Relaxed structures from a DFT study of a Si dangling bond (backed by one Ge, one O and one Si) near the interface of SiO2 on Si0.5Ge0.5(001) strained to Si

They can include metastable forms and reference structures, such as a clean host or a free molecule. Learned potentials proposed many of the starting structures, and made any amorphous part.

A reaction's end (Ge44H7O70Si89, net moment 1 μB), relaxed in r2SCAN:
210
Lattice="10.8886 0 0 0 10.8886 0 0.5626 0.159 30.5215" pbc="T T T"
O 2.873 8.184 0.111
O 8.406 2.683 0.223
Si 4.414 4.173 0.631
Si 1.714 7.114 0.608
Si 3.943 9.338 0.623
Si 7.317 1.553 0.764
Si 7.483 7.387 0.774
Si 9.123 9.113 0.753
Si 1.151 1.178 0.902
Si 9.432 3.79 0.898
Si 2.789 5.393 1.861
Si 2.835 0.011 2.002
Ge 5.726 2.798 2.019
Si 8.3 5.521 1.98
Ge 0.129 8.245 1.958
Ge 5.601 8.25 1.956
Si 8.266 10.815 2.125
Ge 10.867 2.613 2.334
Ge 4.189 6.77 3.312
Ge 4.22 1.415 3.37
Si 1.53 4.073 3.402
Ge 9.705 6.803 3.428
Si 1.479 9.569 3.42
Si 7.022 4.167 3.452
Si 6.869 9.556 3.494
Ge 9.51 1.223 3.677
Si 2.857 8.186 4.731
Si 2.883 2.777 4.796
Ge 0.157 5.392 4.847
Ge 5.554 5.432 4.821
Si 8.297 8.202 4.786
Si 8.252 2.79 4.898
Ge 5.523 10.9 4.876
Ge 0.141 10.793 4.952
Ge 1.546 1.385 6.229
Si 4.19 4.091 6.242
Ge 1.556 6.82 6.209
Ge 6.975 6.825 6.218
Si 4.139 9.509 6.216
Ge 6.926 1.399 6.284
Si 9.647 4.069 6.264
Si 9.597 9.471 6.285
Si 2.858 5.427 7.635
Si 8.287 5.406 7.62
Ge 5.568 8.214 7.622
Ge 11.024 8.16 7.648
Si 2.828 10.847 7.627
Si 8.275 10.862 7.643
Ge 0.147 2.746 7.662
Ge 5.552 2.779 7.68
Ge 4.156 1.353 9.027
Si 1.539 4.084 9.049
Ge 9.633 6.761 9.038
Si 1.499 9.524 9.046
Si 6.938 9.544 9.05
Ge 9.623 1.348 9.062
Si 6.976 4.095 9.061
Ge 4.195 6.811 9.054
Si 2.848 8.21 10.447
Si 8.288 8.171 10.395
Ge 5.542 10.888 10.446
Si 2.868 2.747 10.45
Si 8.297 2.756 10.469
Ge 5.594 5.419 10.47
Ge 11.024 5.378 10.453
Ge 11.013 10.841 10.475
Ge 1.536 6.778 11.84
Si 9.587 9.479 11.818
Ge 1.548 1.356 11.857
Ge 6.908 1.4 11.871
Si 4.214 4.07 11.866
Si 9.655 4.063 11.884
Ge 6.998 6.814 11.87
Si 4.162 9.57 11.857
Ge 10.956 8.115 13.204
Ge 5.579 8.246 13.201
Si 8.211 10.803 13.174
Ge 11.059 2.727 13.268
Si 2.904 5.412 13.252
Si 8.334 5.413 13.285
Si 2.857 10.887 13.321
Ge 5.556 2.792 13.37
Ge 9.594 1.245 14.505
Ge 4.263 6.849 14.625
Si 1.453 9.44 14.554
Si 1.587 4.076 14.652
Si 7.015 4.145 14.741
Si 6.908 9.539 14.675
Ge 4.168 1.393 14.822
Ge 9.64 6.777 14.755
Si 10.931 10.719 15.858
Si 8.367 2.657 15.969
Si 2.8 8.167 15.969
Ge 11.126 5.387 16.092
Ge 5.815 5.71 16.119
Si 8.271 8.238 16.076
Si 3.023 2.997 16.213
Ge 5.612 10.887 16.183
O 1.084 0.886 16.559
Si 10.078 3.606 17.242
Si 7.313 1.163 17.427
Si 4.233 4.601 17.357
Si 1.831 6.578 17.395
Si 3.978 9.595 17.368
Si 9.44 9.753 17.371
Si 0.806 2.001 17.702
O 2.3 2.653 17.706
Ge 6.957 7.178 17.768
O 3.069 5.632 17.915
O 8.411 10.926 17.921
H 3.065 10.541 18.07
O 5.018 3.968 18.639
H 9.66 3.991 18.603
O 6.813 2.002 18.74
O 1.12 7.207 18.721
O 9.999 8.96 18.702
Si 5.363 8.551 18.884
O 11.227 1.195 19.029
Si 6.33 3.406 19.386
O 7.556 4.476 19.42
Si 10.647 7.67 19.448
O 9.608 6.413 19.482
Si 8.024 6.027 19.654
O 5.968 9.848 19.724
O 4.809 7.522 20.051
Si 10.946 1.242 20.613
O 5.865 3.127 20.896
O 11.06 8.142 20.943
O 9.358 1.189 20.986
O 0.695 2.616 21.145
Si 5.67 10.418 21.214
O 0.727 10.788 21.247
O 4.672 0.797 21.266
O 7.76 6.315 21.251
O 3.278 2.974 21.533
Si 4.738 2.344 21.738
Si 4.604 7.683 21.652
O 7.064 10.912 21.843
O 1.615 4.989 21.871
Si 10.959 9.45 21.887
Si 1.794 3.368 22.047
O 3.072 7.293 21.991
Si 8.62 0.272 22.111
O 4.967 9.215 22.055
O 9.38 9.731 22.155
O 5.553 6.697 22.507
Si 7.042 6.105 22.691
Si 2.356 6.09 22.795
O 6.996 4.547 23.159
O 5.241 2.498 23.275
O 0.82 9.177 23.286
O 8.763 0.998 23.543
O 1.5 2.872 23.558
O 3.502 5.253 23.582
O 1.374 6.698 23.922
O 7.756 6.935 23.89
Si 6.218 3.484 24.111
H 1.936 3.31 24.295
Si 0.706 8.069 24.45
O 10.062 7.755 24.766
Si 8.135 1.221 25.004
O 7.228 2.564 24.98
Si 3.94 5.149 25.119
O 5.324 4.331 25.169
Si 8.635 7.207 25.217
O 7.258 10.802 25.434
O 2.719 4.31 25.8
O 4.108 6.603 25.786
O 1.407 8.611 25.786
O 9.376 1.451 26.02
O 8.814 5.811 26.045
O 7.995 8.345 26.187
O 5.484 8.857 26.201
Si 6.94 9.553 26.424
H 2.853 10.604 26.375
O 0.824 2.687 26.67
Si 4.599 7.679 26.893
Si 2.185 9.429 26.942
Si 10.217 2.228 27.149
Si 2.102 3.575 27.091
O 9.422 3.601 27.515
Si 9.047 5.183 27.516
O 3.303 8.397 27.549
O 3.274 2.638 27.7
O 5.455 4.167 27.888
O 6.98 10.155 27.934
O 5.477 6.848 27.987
O 1.136 9.931 28.074
O 5.498 1.462 28.236
O 1.722 4.704 28.183
O 10.272 5.989 28.24
O 10.424 1.183 28.377
Si 4.704 2.842 28.412
O 7.699 5.399 28.369
Si 6.111 5.488 28.592
Si 6.237 0.223 29.005
Si 0.666 5.521 29.101
Si 11.056 10.744 29.081
O 9.929 9.755 29.688
O 1.459 6.736 29.787
O 5.135 10.245 29.816
H 7.726 7.318 29.867
O 7.318 0.919 29.968
O 4.39 3.184 30.011
H 3.073 2.913 30.168
H 1.414 3.334 30.235
O 11.066 4.417 30.208
O 5.779 5.392 30.179
O 2.082 2.592 30.258
O 1.003 0.304 30.397

A reaction's end (Ge44H7O70Si89, net moment 1 μB), relaxed in r2SCAN:
210
Lattice="10.8886 0 0 0 10.8886 0 0.5626 0.159 30.5215" pbc="T T T"
O 0.225 0.051 0.022
O 2.871 8.206 0.101
O 8.394 2.667 0.258
Si 4.486 4.128 0.545
Si 1.705 7.123 0.527
H 1.728 4.353 0.582
Si 3.949 9.35 0.607
Si 1.195 1.172 0.706
Si 9.125 9.063 0.742
Si 7.318 1.526 0.769
Si 9.427 3.821 0.84
Si 7.48 7.335 0.783
Si 2.6 5.16 1.547
Ge 5.597 8.224 1.937
Ge 5.729 2.775 2.031
Si 8.28 5.487 2.029
Ge 0.137 8.207 1.953
Si 2.792 10.883 1.975
Si 8.286 10.791 2.119
Ge 0.084 2.648 2.18
Ge 4.2 1.386 3.341
Ge 4.189 6.776 3.327
Si 1.538 4.07 3.41
Ge 9.712 6.778 3.431
Si 1.476 9.551 3.413
Si 6.991 4.147 3.484
Si 6.869 9.542 3.489
Ge 9.598 1.266 3.554
Si 2.851 8.182 4.748
Si 2.893 2.763 4.797
Ge 5.533 5.43 4.839
Si 8.305 8.185 4.793
Si 8.3 2.754 4.861
Ge 0.176 5.392 4.857
Ge 0.137 10.813 4.916
Ge 5.516 10.896 4.86
Ge 1.543 1.378 6.222
Ge 1.556 6.82 6.225
Ge 6.974 6.822 6.226
Si 4.146 9.513 6.22
Ge 6.944 1.388 6.254
Si 4.184 4.082 6.253
Si 9.658 4.059 6.254
Si 9.606 9.489 6.269
Si 8.298 5.401 7.622
Ge 5.568 8.211 7.63
Ge 11.025 8.173 7.648
Si 2.831 10.854 7.633
Si 8.279 10.862 7.645
Ge 0.153 2.738 7.665
Ge 5.576 2.77 7.669
Si 2.857 5.423 7.651
Ge 4.17 1.357 9.026
Ge 9.639 6.766 9.037
Ge 9.626 1.346 9.066
Si 1.536 4.08 9.06
Si 6.98 4.093 9.065
Ge 4.198 6.808 9.063
Si 1.502 9.529 9.053
Si 6.94 9.545 9.056
Si 8.29 8.168 10.401
Si 2.877 2.747 10.455
Si 8.301 2.753 10.476
Ge 5.598 5.419 10.477
Ge 11.024 5.382 10.46
Si 2.849 8.209 10.455
Ge 11.016 10.844 10.483
Ge 5.545 10.89 10.453
Ge 1.535 6.78 11.848
Si 9.589 9.48 11.823
Ge 1.551 1.359 11.863
Ge 6.909 1.402 11.879
Si 4.216 4.073 11.873
Si 9.655 4.066 11.891
Ge 6.999 6.815 11.878
Si 4.163 9.572 11.864
Ge 10.955 8.116 13.214
Ge 5.579 8.247 13.209
Si 8.214 10.805 13.181
Ge 11.06 2.729 13.275
Si 2.905 5.415 13.26
Si 8.335 5.415 13.295
Si 2.858 10.888 13.329
Ge 5.558 2.794 13.378
Ge 9.594 1.248 14.516
Ge 4.261 6.852 14.633
Si 1.452 9.442 14.563
Si 1.586 4.079 14.659
Si 6.911 9.539 14.681
Ge 4.169 1.395 14.828
Si 7.014 4.147 14.752
Ge 9.64 6.778 14.765
Si 10.93 10.72 15.871
Si 8.367 2.659 15.983
Si 2.796 8.168 15.978
Ge 11.126 5.386 16.102
Ge 5.813 5.712 16.127
Si 8.269 8.236 16.086
Si 3.021 2.997 16.219
Ge 5.612 10.887 16.186
O 1.083 0.885 16.573
Si 10.082 3.604 17.255
Si 7.309 1.161 17.438
Si 4.229 4.601 17.362
Si 1.826 6.581 17.409
Si 3.978 9.598 17.37
Si 9.439 9.75 17.384
Si 0.809 1.997 17.721
O 2.302 2.652 17.711
Ge 6.956 7.175 17.777
O 3.065 5.633 17.919
O 8.41 10.925 17.925
H 3.066 10.547 18.068
O 5.012 3.96 18.637
H 9.671 3.996 18.615
O 6.799 1.992 18.749
O 1.113 7.206 18.733
O 9.997 8.958 18.711
Si 5.358 8.551 18.887
O 11.233 1.195 19.047
Si 6.323 3.401 19.392
O 7.556 4.464 19.394
O 9.601 6.414 19.492
Si 10.642 7.67 19.468
Si 8.02 6.012 19.66
O 5.97 9.845 19.717
O 4.792 7.523 20.043
Si 10.953 1.237 20.636
O 5.86 3.143 20.903
O 9.363 1.184 20.999
O 11.053 8.143 20.96
O 4.68 0.804 21.243
O 0.705 2.61 21.165
Si 5.67 10.419 21.209
O 7.741 6.27 21.252
O 0.732 10.78 21.262
O 3.279 2.974 21.562
Si 4.588 7.685 21.647
Si 4.741 2.343 21.749
O 7.068 10.899 21.836
O 1.605 4.988 21.898
Si 10.962 9.448 21.916
O 3.058 7.29 21.985
O 4.952 9.219 22.041
Si 8.618 0.271 22.127
Si 1.794 3.367 22.079
O 9.385 9.734 22.18
O 5.54 6.7 22.492
Si 7.02 6.095 22.699
Si 2.357 6.093 22.813
O 6.955 4.552 23.208
O 5.263 2.46 23.278
O 0.827 9.176 23.312
O 8.743 1.007 23.551
O 1.497 2.869 23.585
O 3.508 5.255 23.586
O 7.752 6.96 23.855
O 1.401 6.712 23.952
Si 6.196 3.461 24.149
H 1.867 3.342 24.338
Si 0.712 8.072 24.485
O 10.065 7.735 24.759
Si 8.147 1.22 25.03
O 7.221 2.553 25.013
Si 3.901 5.132 25.138
O 5.253 4.26 25.197
Si 8.633 7.184 25.191
O 7.289 10.787 25.464
O 2.627 4.367 25.804
O 4.135 6.586 25.792
O 1.385 8.624 25.831
O 9.413 1.454 26.011
O 8.777 5.753 25.959
O 8.003 8.309 26.181
O 5.497 8.846 26.218
Si 6.963 9.525 26.437
H 2.853 10.592 26.446
O 0.874 2.637 26.748
Si 4.624 7.655 26.906
Si 2.188 9.409 27
Si 2.142 3.565 27.132
Si 10.246 2.202 27.174
Si 9.119 5.181 27.439
O 9.447 3.587 27.5
O 3.431 2.703 27.57
O 3.319 8.361 27.564
O 5.652 4.133 27.866
O 10.417 6.01 27.977
O 5.521 6.82 27.985
O 7.021 10.099 27.959
O 5.569 1.424 28.163
O 1.161 9.9 28.163
O 1.789 4.654 28.268
O 10.378 1.116 28.382
Si 4.821 2.836 28.362
O 7.825 5.479 28.363
Si 6.229 5.481 28.572
Si 6.262 0.204 28.984
Si 0.675 5.544 29.033
Si 11.005 10.692 29.117
O 1.438 6.805 29.702
O 9.868 9.657 29.662
O 5.148 10.248 29.808
O 2.171 2.155 29.891
H 7.748 7.293 29.871
O 7.323 0.898 29.976
H 2.919 2.764 29.992
O 4.547 3.146 29.952
O 10.786 4.639 30.111
O 5.897 5.377 30.166

A reaction's end (Ge44H7O70Si89, net moment 1 μB), relaxed in HSE06:
210
Lattice="10.8886 0 0 0 10.8886 0 0.5626 0.159 30.5215" pbc="T T T"
O 2.878 8.174 0.127
O 8.401 2.683 0.239
Si 4.422 4.176 0.639
Si 1.721 7.104 0.622
Si 3.944 9.328 0.636
Si 7.316 1.55 0.773
Si 7.496 7.382 0.794
Si 9.134 9.112 0.761
Si 1.149 1.164 0.91
Si 9.434 3.781 0.912
Si 2.801 5.393 1.877
Ge 5.726 2.793 2.032
Si 8.308 5.516 1.997
Ge 0.133 8.239 1.968
Ge 5.606 8.242 1.966
Si 2.832 10.886 2.012
Si 8.267 10.81 2.128
Ge 10.868 2.601 2.349
Ge 4.193 6.769 3.325
Ge 4.216 1.411 3.374
Si 1.536 4.067 3.405
Ge 9.709 6.802 3.438
Si 1.482 9.562 3.432
Si 7.025 4.165 3.46
Si 6.872 9.552 3.498
Ge 9.504 1.214 3.688
Si 2.86 8.182 4.737
Si 2.884 2.773 4.801
Ge 0.163 5.385 4.848
Ge 5.556 5.428 4.828
Si 8.299 8.201 4.787
Si 8.252 2.789 4.902
Ge 5.523 10.896 4.876
Ge 0.141 10.786 4.958
Ge 1.546 1.382 6.231
Si 4.189 4.088 6.244
Ge 1.559 6.815 6.212
Ge 6.978 6.824 6.221
Si 4.139 9.507 6.218
Ge 6.925 1.396 6.285
Si 9.648 4.066 6.264
Si 9.594 9.466 6.288
Si 2.86 5.423 7.636
Si 8.29 5.402 7.618
Ge 5.568 8.213 7.621
Ge 11.024 8.155 7.645
Si 2.828 10.843 7.626
Si 8.275 10.858 7.641
Ge 0.147 2.743 7.661
Ge 5.552 2.777 7.679
Ge 4.156 1.351 9.025
Si 1.54 4.081 9.046
Ge 9.633 6.758 9.036
Si 1.5 9.521 9.041
Si 6.939 9.543 9.047
Ge 9.621 1.346 9.06
Si 6.978 4.093 9.057
Ge 4.195 6.81 9.053
Si 2.869 2.746 10.445
Ge 11.026 5.378 10.449
Si 2.846 8.21 10.443
Si 8.288 8.169 10.389
Ge 5.544 10.887 10.442
Si 8.296 2.755 10.465
Ge 5.596 5.417 10.463
Ge 11.014 10.838 10.467
Ge 1.549 1.353 11.849
Ge 1.536 6.778 11.838
Si 9.586 9.478 11.809
Si 4.158 9.571 11.849
Ge 6.908 1.4 11.87
Si 4.213 4.069 11.856
Si 9.653 4.063 11.876
Ge 6.998 6.814 11.863
Si 2.908 5.411 13.242
Ge 10.954 8.119 13.2
Ge 5.575 8.246 13.19
Si 8.213 10.798 13.165
Ge 11.058 2.726 13.255
Si 8.334 5.413 13.274
Si 2.857 10.886 13.314
Ge 5.551 2.793 13.364
Ge 9.598 1.244 14.492
Si 1.588 4.074 14.634
Ge 4.261 6.849 14.616
Si 1.456 9.444 14.55
Si 7.012 4.148 14.728
Ge 9.634 6.779 14.745
Si 6.904 9.537 14.661
Ge 4.163 1.392 14.816
Si 10.929 10.719 15.85
Si 8.365 2.657 15.944
Si 2.801 8.167 15.962
Ge 11.128 5.387 16.066
Ge 5.816 5.713 16.109
Si 8.255 8.233 16.063
Si 3.012 2.997 16.202
Ge 5.612 10.883 16.17
O 1.071 0.872 16.58
Si 10.072 3.61 17.212
Si 4.228 4.599 17.34
Si 9.428 9.749 17.345
Si 7.315 1.167 17.405
Si 1.829 6.574 17.378
Si 3.981 9.592 17.36
Si 0.795 2.009 17.697
O 2.286 2.658 17.688
Ge 6.951 7.176 17.768
O 3.067 5.632 17.895
O 8.411 10.929 17.892
H 3.069 10.542 18.054
O 5.021 3.969 18.616
H 9.643 4.011 18.563
O 6.816 2.014 18.71
O 1.107 7.2 18.697
O 9.992 8.949 18.665
Si 5.357 8.554 18.887
O 11.213 1.24 19.04
Si 6.327 3.406 19.368
O 7.551 4.477 19.417
Si 10.642 7.672 19.426
O 9.604 6.418 19.481
Si 8.024 6.024 19.655
O 5.955 9.851 19.724
O 4.808 7.53 20.056
Si 10.94 1.265 20.622
O 5.853 3.118 20.871
O 11.063 8.166 20.909
O 9.356 1.21 21.004
O 0.69 2.631 21.166
Si 5.667 10.421 21.213
O 0.721 10.805 21.235
O 4.667 0.795 21.269
O 7.766 6.306 21.251
O 3.274 2.974 21.534
Si 4.733 2.344 21.727
Si 4.613 7.689 21.657
O 7.064 10.914 21.83
O 1.623 4.993 21.893
Si 10.955 9.463 21.862
O 3.086 7.29 21.999
Si 8.617 0.272 22.107
Si 1.797 3.373 22.061
O 4.969 9.221 22.057
O 9.378 9.735 22.125
O 5.574 6.716 22.51
Si 7.056 6.109 22.694
Si 2.362 6.1 22.808
O 6.989 4.555 23.161
O 5.244 2.505 23.258
O 0.809 9.184 23.26
O 8.755 0.968 23.552
O 1.515 2.871 23.568
O 3.502 5.268 23.601
O 1.376 6.721 23.92
O 7.785 6.927 23.89
Si 6.215 3.483 24.103
H 1.941 3.311 24.306
Si 0.709 8.094 24.439
O 10.072 7.78 24.78
Si 8.128 1.218 25.006
O 7.225 2.559 24.96
Si 3.941 5.141 25.133
O 5.318 4.314 25.168
Si 8.649 7.22 25.221
O 7.247 10.809 25.454
O 2.72 4.303 25.81
O 4.12 6.588 25.806
O 1.424 8.658 25.755
O 9.369 1.462 26.015
O 8.839 5.833 26.058
O 7.992 8.356 26.178
O 5.484 8.848 26.218
Si 6.934 9.555 26.435
H 2.874 10.624 26.405
O 0.824 2.68 26.674
Si 4.596 7.672 26.906
Si 2.189 9.442 26.938
Si 10.214 2.228 27.145
Si 2.096 3.572 27.098
O 9.428 3.607 27.508
Si 9.051 5.186 27.522
O 3.292 8.392 27.539
O 3.267 2.645 27.719
O 5.452 4.162 27.9
O 6.965 10.157 27.944
O 5.465 6.843 28.006
O 1.127 9.928 28.063
O 1.702 4.7 28.181
O 5.481 1.462 28.261
O 10.263 5.982 28.274
O 10.417 1.174 28.364
Si 4.697 2.845 28.429
O 7.692 5.399 28.355
Si 6.109 5.484 28.597
Si 6.228 0.223 29.02
Si 0.663 5.509 29.119
Si 11.056 10.743 29.075
O 9.939 9.756 29.699
O 1.468 6.711 29.809
O 5.135 10.244 29.837
H 7.746 7.298 29.889
O 7.309 0.921 29.98
O 4.388 3.195 30.024
H 3.076 2.913 30.196
O 11.072 4.404 30.226
O 5.791 5.385 30.185
O 2.093 2.597 30.298
H 1.42 3.33 30.265
O 1.012 0.313 30.379

A reaction's end (Ge44H7O70Si89, net moment 1 μB), relaxed in HSE06:
210
Lattice="10.8886 0 0 0 10.8886 0 0.5626 0.159 30.5215" pbc="T T T"
O 0.221 0.05 0.014
O 2.881 8.195 0.118
O 8.396 2.666 0.28
Si 4.492 4.136 0.549
Si 1.713 7.116 0.537
H 1.712 4.339 0.593
Si 3.953 9.342 0.619
Si 1.198 1.149 0.717
Si 9.136 9.066 0.746
Si 7.318 1.525 0.776
Si 7.498 7.327 0.798
Si 9.432 3.815 0.855
Si 2.593 5.145 1.543
Ge 5.609 8.218 1.94
Ge 5.728 2.774 2.037
Si 8.288 5.482 2.046
Ge 0.142 8.204 1.959
Si 2.789 10.865 1.99
Si 8.287 10.787 2.121
Ge 0.097 2.641 2.185
Ge 4.197 1.383 3.344
Ge 4.202 6.783 3.345
Si 1.549 4.069 3.417
Ge 9.717 6.778 3.44
Si 1.477 9.541 3.427
Si 6.993 4.144 3.492
Si 6.873 9.538 3.492
Ge 9.6 1.264 3.556
Si 2.896 2.758 4.803
Ge 5.536 5.421 4.849
Si 2.853 8.181 4.76
Si 8.306 8.185 4.796
Si 8.303 2.752 4.863
Ge 0.181 5.389 4.859
Ge 0.134 10.81 4.921
Ge 5.517 10.894 4.86
Ge 1.544 1.373 6.225
Ge 1.561 6.813 6.232
Ge 6.976 6.82 6.229
Si 4.148 9.513 6.224
Ge 6.947 1.384 6.254
Si 4.184 4.076 6.26
Si 9.66 4.056 6.253
Si 9.604 9.485 6.273
Si 8.301 5.397 7.62
Ge 5.57 8.209 7.631
Ge 11.027 8.17 7.646
Si 2.834 10.85 7.635
Si 8.279 10.858 7.646
Ge 0.153 2.735 7.665
Ge 5.58 2.767 7.668
Si 2.86 5.418 7.656
Ge 4.171 1.356 9.024
Ge 9.64 6.764 9.034
Si 1.504 9.526 9.05
Ge 9.625 1.345 9.066
Si 1.537 4.076 9.059
Si 6.984 4.091 9.062
Ge 4.199 6.807 9.065
Si 6.942 9.543 9.055
Si 8.291 8.167 10.396
Si 2.878 2.745 10.451
Si 8.3 2.752 10.474
Ge 5.602 5.416 10.472
Ge 11.026 5.382 10.457
Si 2.847 8.209 10.453
Ge 11.018 10.841 10.477
Ge 5.547 10.889 10.451
Ge 1.535 6.78 11.848
Si 9.589 9.478 11.816
Ge 1.554 1.355 11.856
Ge 6.909 1.401 11.879
Si 4.216 4.071 11.865
Si 9.653 4.066 11.884
Ge 7 6.814 11.872
Si 4.159 9.572 11.857
Ge 10.953 8.119 13.211
Ge 5.575 8.245 13.198
Si 8.216 10.799 13.174
Ge 11.06 2.728 13.262
Si 2.909 5.413 13.251
Si 8.335 5.413 13.286
Si 2.858 10.886 13.323
Ge 5.553 2.794 13.373
Ge 9.599 1.246 14.504
Si 1.587 4.077 14.642
Ge 4.26 6.851 14.626
Si 1.454 9.445 14.56
Si 7.012 4.149 14.74
Si 6.907 9.537 14.668
Ge 4.164 1.393 14.823
Ge 9.634 6.779 14.757
Si 10.929 10.72 15.863
Si 8.364 2.658 15.959
Si 2.797 8.168 15.972
Ge 11.127 5.385 16.078
Ge 5.813 5.714 16.117
Si 8.254 8.231 16.075
Si 3.009 2.997 16.208
Ge 5.612 10.883 16.174
O 1.071 0.871 16.593
Si 10.075 3.607 17.226
Si 4.223 4.599 17.346
Si 7.311 1.164 17.416
Si 1.823 6.576 17.393
Si 3.981 9.595 17.363
Si 9.427 9.746 17.359
Si 0.798 2.005 17.715
O 2.288 2.658 17.694
Ge 6.949 7.173 17.776
O 3.062 5.632 17.899
O 8.409 10.928 17.897
H 3.071 10.547 18.055
O 5.015 3.961 18.615
H 9.648 4.015 18.575
O 6.802 2.004 18.719
O 1.1 7.199 18.71
O 9.99 8.947 18.675
Si 5.354 8.555 18.89
O 11.22 1.238 19.058
Si 6.319 3.401 19.375
O 7.55 4.465 19.394
Si 10.637 7.672 19.447
O 9.597 6.418 19.49
Si 8.02 6.009 19.659
O 5.958 9.849 19.72
O 4.789 7.532 20.047
Si 10.946 1.26 20.644
O 5.845 3.131 20.878
O 11.056 8.166 20.927
O 9.36 1.204 21.015
O 0.699 2.626 21.184
O 7.746 6.266 21.249
Si 5.667 10.42 21.211
O 4.673 0.799 21.252
O 0.726 10.798 21.251
O 3.274 2.972 21.566
Si 4.735 2.341 21.74
Si 4.596 7.689 21.651
O 7.068 10.902 21.826
O 1.612 4.993 21.914
Si 10.959 9.461 21.892
O 3.071 7.289 21.99
O 4.957 9.222 22.046
Si 8.616 0.272 22.124
Si 1.795 3.375 22.091
O 9.383 9.738 22.152
O 5.557 6.711 22.491
Si 7.031 6.098 22.697
Si 2.361 6.103 22.823
O 6.953 4.558 23.203
O 5.266 2.469 23.262
O 0.817 9.185 23.287
O 8.74 0.981 23.56
O 1.504 2.877 23.595
O 3.506 5.269 23.602
O 1.399 6.734 23.947
O 7.773 6.953 23.852
Si 6.196 3.463 24.138
H 1.873 3.347 24.347
Si 0.712 8.095 24.471
O 10.07 7.76 24.764
Si 8.142 1.22 25.031
O 7.222 2.553 24.992
Si 3.905 5.13 25.147
O 5.252 4.253 25.189
Si 8.643 7.197 25.19
O 7.279 10.799 25.482
O 2.634 4.365 25.815
O 4.146 6.577 25.804
O 1.392 8.664 25.804
O 9.405 1.467 26.009
O 8.798 5.776 25.967
O 7.998 8.323 26.168
O 5.495 8.844 26.228
Si 6.956 9.531 26.444
H 2.864 10.609 26.46
O 0.874 2.636 26.747
Si 4.619 7.654 26.911
Si 2.187 9.422 26.992
Si 2.138 3.565 27.137
Si 10.245 2.207 27.17
Si 9.121 5.19 27.443
O 9.457 3.598 27.494
O 3.308 8.363 27.549
O 3.425 2.707 27.584
O 5.642 4.137 27.87
O 10.408 6.015 28.006
O 5.51 6.822 27.995
O 7.005 10.102 27.965
O 5.56 1.428 28.181
O 1.153 9.902 28.152
O 1.769 4.649 28.268
O 7.814 5.478 28.348
O 10.379 1.115 28.372
Si 4.816 2.841 28.37
Si 6.222 5.483 28.572
Si 6.257 0.209 28.995
Si 0.671 5.54 29.048
Si 11.003 10.692 29.11
O 1.448 6.79 29.718
O 9.871 9.657 29.666
O 5.152 10.252 29.83
O 2.216 2.127 29.92
H 7.775 7.263 29.89
O 7.318 0.902 29.984
H 2.98 2.71 30.033
O 4.552 3.156 29.959
O 10.783 4.641 30.128
O 5.9 5.379 30.166
